Simulation summary

* ordered In0.125Al0.875P0.125As0.875 (space group Cm), neutral P-on-As antisite (PAs) (site 4 of 5), 32-atom cell: DD-RSH-CAM calculated largest energy gap near the Fermi level 2.113 eV, calculated HOMO-LUMO gap 2.113 eV